Computed values

Task: estimate the r²SCANh result for PdGe11O24 (C2).
Answer: average volume per atom 9.1 Å^3/atom

Q: What does r²SCAN+rVV10 give for the (111) surface of Th2HgTe (Fm-3m) (remark: perhaps lowered by a distortion)?
A: The surface energy per unit area is 0.93 J/m^2.

Q: What does r²SCAN+rVV10 give for SrGa2S4 (Fddd)?
A: The average volume per atom is 23.2 Å^3/atom.

Q: What does r²SCAN+rVV10 give for O1 Sb1 Tl3 (Cm, no. 8)?
A: The mass per unit volume is 9.32 g/cc, the formation energy ΔEcp relative to the most competing phases is 99 meV per atom, the cohesive energy is 2.94 eV/atom and the total DOS at the Fermi energy is 0.19 per eV per atom.